Computed values

crystal	symmetry	system	functional	remark	result
(001)-(2×1) surface of Ge, clean away from the reaction site	-	reaction SbH* → Sb* + H* (decomposition of an adsorbed fragment; the group's H moves to a surface Ge atom that is two bonds from its site) bridging the two atoms of one dimer (Ge and Ge), 2.56 nm² supercell	rev-vdW-DF2//r²SCAN+rVV10	not checked against measurements	energy change of the reaction 0.12 eV
bixbyite indium oxide	Ia-3	technetium atom occupying an indium lattice site (Tc_In), 6-coordinate In site, mean In–O bond length 2.18 Å, spin-only moments 2 μB (charge +2) and 3 μB (charge +1), charge +2 in a higher-lying local minimum	DD-r²SCAN	such values missed their lab check	vertical emission energy for radiative capture of an electron by the defect in charge state +2 1.42 eV; vertical defect-to-conduction-band transition energy, initial charge +1 3.30 eV
the aqueous cleavage of the Ti-O bond of Ti(OH)3-OTi(OH)3 (a cluster model of TiO2) by water	-	4 further explicit waters, in pure water, hydrolysis	ωB97M-V/SMD//B3LYP-D4	this method missed its lab check; includes the metal's uptake of water; the metal may hold too few waters; forms with a further bridge, which can be much lower, were left out	reactant complex (RC) electronic energy relative to infinitely separated reactants -85.0 kJ/mol; ΔE‡ for Ti–O cleavage relative to separated reactants -54.9 kJ/mol; electronic energy of the product complex relative to the isolated reactants -49.0 kJ/mol
amorphous Si44O66 cell representing SiOₓ at x = 1.5	-	reaction Si-O + H2 → Si-H + H-O of one molecule with one Si-O bond, single representative bond, d(Si–O) = 1.63 Å, ∠Si–O–Si = 146°, attacked Si bonded to 3 O + 1 Si, leaving O to 2 Si	transition-state theory on r²SCAN+rVV10	not checked against measurements; the glass is a bond-switching model; no tunnelling or back reaction	lg A at 25 °C (prefactor A in s⁻¹, incl. ZPVE contribution) 9.8; log10 rate coefficient (s⁻¹, molecule already at the bond, 400 °C) -11.5; log10 per-bond rate (s⁻¹, equilibrated with 1 bar of gas, 400 °C) -14.7; lg A at 400 °C (prefactor A in s⁻¹, incl. ZPVE contribution) 9.9; log10 rate coefficient (s⁻¹, molecule already at the bond, 900 °C) -2.5; log10 per-bond rate (s⁻¹, equilibrated with 1 bar of gas, 900 °C) -5.6
Zn in the core of the Σ13 (510)[001] STGB in FCC Cu	-	solute coverage of 1.02 nm⁻²	r2SCAN meta-GGA	this method missed its lab check	most negative segregation energy among the sites, from the most stable site in bulk Cu (negative = attractive) -0.21 eV
S hopping along the Cu/TiN coincidence interface (Cu(111) ∥ TiN(111), N-terminated)	-	surface cell ratio 4:3, misorientation 30°, ε1 = -2.4% and ε2 = -2.4% in TiN	r2SCAN meta-GGA	this method missed its lab check; an idealized interface	E_m of the substitutional S–Cu vacancy pair along [-101] 0.61 eV; E_m of the substitutional S–Cu vacancy pair along [1-21] 0.61 eV
water attack with NH3 assistance cleaving the Si–O bond in Si(OH)2–O of the cyclic SiO2 model Si(OH)2O(SiH2O)4, aqueous	-	plus 3 explicit H2O, etchant conc. 1 M, proceeding associatively	ωB97M-V/SMD//B3LYP-D4	this method missed its lab check	reactant complex (RC) electronic energy relative to infinitely separated reactants -66.3 kJ/mol; TS1 electronic energy relative to infinitely separated reactants (Si-O bond forming, H transferring) -27.3 kJ/mol; ΔE_el(separated reactants → intermediate adduct) -49.5 kJ/mol; TS2 electronic energy (Si-O bond breaks, vs. free reactants) -22.4 kJ/mol; electronic energy of the product complex relative to the isolated reactants -54.6 kJ/mol
dissociation of [Cd(C4H5O6)(H2O)6]⁺ into [Cd(C4H4O6)(H2O)5], H2O and H⁺ in water	-	ligand, in any protonation state: L-tartrate	ωB97M-V/C-PCM//B3LYP-D4 with no outer waters and a literature proton hydration energy	the same calculation in ωB97M-V/SMD missed its lab check	acid dissociation constant (pKa) at 25 °C 0.8
an extra Mo atom in amorphous WO3	-	charge +6, Fermi level at mid-gap, mean over cells' lowest sites	DD-PBE0 on r²SCAN geometries	not checked against measurements; a learned potential made the glass; the glass settled further in some cells	E_sol (ref. free Mo atom) -14.89 eV
ZnTe	F-43m	Gd on Zn's site	DD-RSH-CAM	-	nearest-neighbour Gd–Te distance, charge state +1 2.92 Å; off-center displacement of Gd (charge state +1) 1.91 Å; nearest-neighbour Gd–Zn distance, charge state 0 2.89 Å; off-center displacement of Gd (charge state 0) 2.29 Å; nearest-neighbour Gd–Zn distance, charge state -1 2.86 Å; off-center displacement of Gd (charge state -1) 0.28 Å
CCHCHCC on the Al-precovered (15.6 atoms nm⁻²), Al/Ir-terminated IrAl(110) surface	-	supercell area of 1.02 nm²	rev-vdW-DF2	the surface itself rearranges	Δφ on adsorption -0.31 eV; largest harmonic frequency of the adsorbed species 3041 cm⁻¹
GaSb (gallium antimonide)	F-43m	P_Sb at the Ga core of the 90° Shockley partial dislocation, Burgers vector 1/6⟨112⟩, line along ⟨110⟩, glide plane (111), core structure: glide set, with the double-period reconstruction, one defect per 17.3 Å of line	HSE06 on r²SCAN geometries	the same calculation in r2SCAN missed its lab check in Si; an electronic state is unsure	defect–dislocation binding energy for q = 0, positive for attraction 0.27 eV
bimolecular gas-phase insertion step GeH2 + InCl3 → In(GeH2Cl)Cl2	-	-	PBE0-D3(BJ)//ωB97X-D3(BJ)	-	298 K reaction enthalpy -199.5 kJ/mol
amorphous InGaZnO4 (a-InGaZnO4)	-	O atom (bonded to 1 In and 2 Ga; 3.67 Å from the defect) at interstitial H (charge +1; as a hydroxyl; nearest metals Ga at 2.5 Å, Ga at 2.5 Å, In at 2.8 Å, In at 2.8 Å and Ga at 3.2 Å)	LAK on r²SCAN geometries	such values missed their lab check; a learned potential made the glass; includes a lasting rearrangement of the glass	C_Q(¹⁷O) 5.27 MHz
reaction MoCl5(g) + H2(g) + NH3(g) → MoN(s) + 5 HCl(g)	-	-	optB88-vdW//rev-vdW-DF2	this method missed its lab check, putting depositions too far uphill	reaction energy from total electronic energies 0.65 eV; Gibbs reaction energy at 200 °C, all gases at 1 bar each -0.78 eV; Gibbs reaction energy at 300 °C, all gases at 1 bar each -1.02 eV; Gibbs reaction energy at 400 °C, all gases at 1 bar each -1.25 eV
Si (silicon)	-	substitutional tellurium atom (Te_Si), zero net charge	HSE06 (partly with r²SCAN force constants) + T-matrix and Boltzmann transport	the same calculation in r2SCAN missed its lab check; rough, as it's largely extrapolated to long waves; rough, as its electronic state depends on the k-points; the force constants are rough	lattice thermal conductivity at 300 K for a defect concentration of 1 × 10²¹ cm⁻³ 19.0 W/(m·K)
α-quartz SiO2(0001) (bare, siloxane-bridged surface, no silanols)	-	etch step (*O)2SiF2 + HF(g) → (*O)SiF3 + *OH (HF breaking the Si-O back bond; once the site has reacted with 2 HF), cell area 1.44 nm²	r²SCAN+rVV10	-	zero-point vibrational energy (ZPVE) correction to the barrier height from the adsorbed state -0.05 eV; zero-point energy correction to the TS energy with respect to the isolated reactants 0.01 eV; ZPE correction to the reactant adsorption energy 0.06 eV; ΔE_ZPE for forming the product from the separated reactants 0.09 eV
the reaction AlCl3* → AlCl2* + Cl* on Al/Rh-terminated RhAl(110) precovered with 11.9 F per nm²	-	1.01 nm² cell	harmonic transition-state theory on RPBE//rev-vdW-DF2	the surface itself rearranges; counts from the reactant's rearranged layer; may include a further rebuilding of the surface; any barrier to entering the layer is left out; may be too fast, as any rise to the separated fragments isn't counted	log10 of the reactive sticking coefficient at 300 °C, neglecting site blocking by the layer -7.8
the reaction Ru(EtCp)(dmpd)* → Ru(CH3C(CH)CHC(CH2)CH3)(EtCp)* + H* on Ru(10-15) precovered with 5.9 NH per nm²	-	1.69 nm² cell, dmpd: 2,4-dimethylpentadienyl	optB88-vdW//rev-vdW-DF2	the same calculation in rev-vdW-DF2 missed its lab check on clean surfaces' barriers; the layer rearranges into a higher form than its reference, and a lower one may exist; the search may have missed a lower arrangement of the layer	activation energy (E_a) relative to the adsorbed reactant state 0.20 eV; transition-state energy referenced to the vapour-phase reactant -1.96 eV; change in transition-state energy from the clean surface, with both energies relative to the gas 1.83 eV
hydroxylated m-ZrO2(-111) slab with 4.5 bridge-bonded OH per nm² of surface	-	surface O atom (bonded to 2 Zr, and to Hf of the adsorbate; 0.4 Å below the adsorbate-free surface's top heavy atom) beside the adsorbed product of the step O-H* + O-Hf(NEtMe)3* → (O)2Hf(NEtMe)2* + HNEtMe (earlier: Hf(NEtMe)4 binds at O-H and loses NEtMe as HNEtMe), coverage 0.75 × 10¹⁴ cm⁻²	r²SCAN ΔSCF on r²SCAN+rVV10 geometries	its lab check passed, but had no case like this; the product may have lower forms	O 1s binding energy (referenced to the vacuum level of the adsorbate-free surface, calibrated to one measured line) 534.21 eV; O 1s relative binding energy (substrate line set to zero) -0.45 eV; initial-state contribution to the O 1s core-level shift relative to the substrate peak -0.52 eV; O 1s final-state shift vs. the substrate line 0.07 eV
Ni(111) with an adatom	-	reaction NiCl2(CO)* → NiCl2(CO)(g) at the added Ni atom (originally bonded to 3 Ni), 1.30 nm² cell	r²SCAN+rVV10	not checked against measurements; a state may be metastable; another spin state is close in energy	desorption energy (E_des) of the etch product 4.33 eV
2H-molybdenum disulfide	-	pair made of a nitrogen atom occupying a sulfur lattice site and a niobium atom occupying a molybdenum lattice site (N_S–Nb_Mo), 2H polytype, at the measured lattice, charge 0, atom: Mo with 1 N at 2.00 Å and 5 S at 2.40 to 2.43 Å, 2.0 Å from the defect	r²SCAN ΔSCF	such values missed their lab check, which had only other elements	Mo 3d BE shift vs. pristine crystal -0.11 eV; initial-state contribution to the Mo 3d core-level shift relative to the perfect crystal -0.08 eV; core-hole screening component of the molybdenum 3d XPS chemical shift vs. the defect-free crystal -0.03 eV
MgZn7Se8	F-43m	interstitial potassium atom (K_i), atomically ordered alloy	HSE06 + a hydrogenic model with r²SCAN's band mass	a lower state may be missing; the host's gap may be too narrow; this method missed its lab check	(+1/0) defect level above the top of the valence band 2.47 eV; (+1/0) defect level below the bottom of the conduction band 0.02 eV
lone Zn ad-atom on Rh(110)	-	-	DFT (PBEsol)	the same calculation in r2SCAN+rVV10 missed its lab check on barriers	hopping diffusion barrier E_hop along the lowest-barrier direction 0.361 eV; E_a for hopping along the second-fastest diffusion direction 1.147 eV; E_a (exchange mechanism, adatom with surface atom) 0.975 eV
gas-phase dissociation CoF(iPr-amd)⁺ → CoF⁺ + iPr-amd	-	iPr-amd: N,N'-diisopropylacetamidinato	ωB97M-V//ωB97X-D3(BJ)	not checked against measurements; a ground state's spin is unsure	dissociation energy at 0 K 5.12 eV
complex of one oxygen vacancy and 2 fluorine atoms near the a-HfO2/a-InGaZnO4 interface	-	z = 2.0 Å into amorphous InGaZnO4, with z = 0 at interface 2	r2SCAN meta-GGA	one site in one model; a nearby site is lower; a lower state of another sort isn't counted; a lower structure may be missing; the defect moves or rebonds away from this site; not checked against measurements	total detachment energy of 2 F to free atoms at unchanged charge state +2 6.96 eV; total energy gain from adding 2 free F atoms, with the Fermi level at the top of the valence band of amorphous InGaZnO4 6.96 eV; energy released on binding 2 free F atoms, for E_F at mid-gap of amorphous InGaZnO4 6.96 eV
the aqueous cleavage of the Si-Si bond of Si(SiH3)F2-SiH3 (a cluster model of silicon) by water	-	2 further explicit waters, in pure water, associative path	DLPNO-CCSD(T)/CBS//B3LYP-D4 plus ωB97M-V/SMD solvation	this method missed its lab check; the change with temperature is unreliable	log10 of the pseudo-first-order Eyring rate constant per bond in s⁻¹ at 80 °C in pure water -4.4; log10 of the pseudo-first-order Eyring rate constant per bond in s⁻¹ at 160 °C in pure water -2.8
isolated neutral La–Pb atom pair	-	state: lowest found, energy reference: free atoms	scalar-relativistic MP2	not checked against measurements	potential energy of interaction with the atoms 0.45 Å apart 6775.4 eV; potential energy of interaction with the atoms 0.5 Å apart 4925.6 eV; potential energy of interaction with the atoms 0.6 Å apart 2715.9 eV; potential energy of interaction with the atoms 0.7 Å apart 1574.1 eV; potential energy of interaction with the atoms 0.9 Å apart 605.6 eV; potential energy of interaction with the atoms 1 Å apart 386.6 eV
an O vacancy near the interface of SiO2 on Si(111)	-	0.6 Å into the amorphous SiO2 from interface 1, at a site bonded to 2 Si	HSE06 hybrid DFT	one site in one model; one charge is only metastable; this method missed its lab check	E_t − E_v (+2/0), a-SiO2 2.94 eV; separation between the amorphous SiO2 conduction-band edge and the +2/0 trap level, E_C − E_t 4.53 eV; ε(+1/0) − E_VBM, Si -0.88 eV; depth of the (+1/0) transition level below the Si conduction band edge 2.01 eV; E_t − E_v (+1/0), a-SiO2 2.63 eV; separation between the amorphous SiO2 conduction-band edge and the +1/0 trap level, E_C − E_t 4.84 eV
MoF6 adsorbed on Mo(110) already carrying 5.3 CO adsorbates per square nanometre	-	supercell area of 1.12 nm²	optB88-vdW//rev-vdW-DF2	the same calculation in rev-vdW-DF2 missed its lab check on clean surfaces; the layer rearranges into a higher form than its reference, and a lower one may exist; an adsorbed state may be short-lived	adsorption energy (negative values indicate binding) -2.56 eV; shift in adsorption energy vs. the clean surface (positive if weaker) 0.24 eV
pseudomorphic Al0.25Ga0.75N on GaN(0001)	-	N atom (bonded to 4 Ga at 1.88 to 1.99 Å; 2.7 Å from the defect's centre; 4.3 Å into the GaN from the interface at the Ga face (0001) of GaN) at interstitial H (charge +1; 2.4 Å into the GaN from the interface at the Ga face (0001) of GaN) in a stack	PBEsol ΔSCF on HSE06 geometries	atoms' shifts narrowly missed their lab check; one small model of the interface; the alloy is an ordered stand-in	N 1s BE shift vs. the same atom without the defect 0.53 eV; initial-state contribution to the N 1s core-level shift relative to the same atom without the defect 0.55 eV; ΔE_B^final(N 1s), screening term only, vs. the same atom without the defect -0.02 eV
formation of [WO2(H3SiO4)2(OH)]⁻ from aqueous [WO2(H3SiO4)2(H2O)2] with release of H2O and H⁺	-	ligand, in any protonation state: silicate	r²SCAN-D4/SMD//B3LYP-D4 with no outer waters and a literature proton hydration energy	the same calculation in ωB97M-V/SMD missed its lab check; the method's mean absolute error on like measurements is 4.0 log units	acid dissociation constant (pKa) at 25 °C 2.4